Calculated properties

Q: What does DFT-PBEsol give for orthorhombic WMo$_{2}$ [Fmmm, No. 69] (uniaxial [001] strain of +1%)?
A: The volume is 15.5 A^3/atom.